DFT results

| Compound | Space group | Theory | Remark | Result |
|---|---|---|---|---|
| ordered Ga0.25Sc0.75N | R-3m, #166 | DFT (r2SCAN) | - | density 4.941 g/cm^3; mean nearest-neighbour (NN) spacing 2.211 Å; lattice parameter along the a axis 3.155 Å; unit-cell edge length c 30.48 Å; average nearest-neighbor distance at the 6-coordinate Sc site 2.238 Å |
| ordered Ba0.5Sr0.5Cd2InGa | Amm2, #38 | hybrid DFT (HSE06) | without LO-TO splitting | top zone-centre optical mode 184 cm⁻¹ |